Calculated properties

compound & space group & case & observed & method & result \\
\hline
rutile FeF2 & - & +1.12% [110]/[001] shear strain & FeF2 (amorphous): saturation moment per atom 1.3 μB (film, approximate; saturated at high field, below 21 K, magnetization) & DFT-PBE & magnetization M 0.0 Bohr magnetons per atom \\
monoclinic CaZrAl8 & No. 12 & - & - & DFT-r2SCAN & DOS within ~0.2 eV of EF 0.416 states/eV per atom \\